1. ordered Sn₀.₃Ge₀.₄Si₀.₃ (space group #8), Al incorporated on the Si sublattice (site 2 of 3), 1 of 9 replaced: PET-MAD-S 1.6 (machine-learned potential) ΔE_sub 0.16 eV